Simulation summary

According to HSE06, interstitial H near the interface of SiO2 with the polar 4H-SiC faces, (0001) and (000-1) (4.6 Å into the 4H-SiC from interface 1, the Si face, (0001), of 4H-SiC against SiO2, bonded to 1 C + 1 Si at charge +1, bonded to 3 Si at charge -1) (remark: one site in one model; a metastable level; this method missed its lab check) has a vertical transition level for charge 0 to +1 above the VBM of 4H-SiC of 1.72 eV, a reorganisation energy released in charge state +1 after vertical charge transition from 0 of 0.59 eV and a ΔQ between the relaxed geometries of charge states +1 and 0 of 1.8 amu^½ Å.